{"compound": "Li2BiIO5", "space_group": "P-1", "method": "r2SCAN", "E_form [eV per atom]": -1.24}
{"compound": "Al3B2", "space_group": "#224", "method": "r2SCAN", "E_form [eV per atom]": 0.28}
{"compound": "YFeRhSi2", "space_group": "#129", "method": "r2SCAN", "E_form [eV per atom]": -0.87}
{"compound": "Zr2IrPtGeSb", "space_group": "#25", "method": "r2SCAN", "E_form [eV per atom]": -1.09}